We ran vdW-DF3-opt2 on In₂SeS in P1 (remark: doubtful: it includes the strain energy of another functional's geometry) and found that its energy of mixing from InSe and InS in the C2/m structure is 6.400 meV/atom.